Computed values

1. Ni2Co13 (No. 2): DFT-r2SCAN elastic constant C24 0.0 GPa, elastic constant C25 -2.0 GPa, elastic constant C26 -23.4 GPa, elastic constant C34 -0.5 GPa, elastic constant C35 0.2 GPa, elastic constant C36 -46.1 GPa